First-principles data

We ran DD-PBE0 on HSE06 geometries on the O(N)–Zr(Al) complex in 2H-AlN (charge -1, spin 1/2, about Cs symmetry, nucleus: Al with 3 N at 1.93 to 1.96 Å, 2.7 Å from the atom with the most spin) and found that its quadrupole coupling constant C_Q(²⁷Al) is -10.7 MHz and its Voronoi spin population of the atom is 0.091 electrons.
We ran r²SCAN on HSE06 geometries on Mg on Al's site next to Si on Al's site in α-Al2O3 (R-3c) (charge -1, spin 1/2, about C1 symmetry, nucleus: Al with 6 O at 1.83 to 2.01 Å, 3.37 Å from the atom with the most spin) (remark: this charge is never the stable one) and found that its quadrupole coupling constant C_Q(²⁷Al) is 2.38 MHz and its Voronoi spin population of the atom is 0.006 electrons.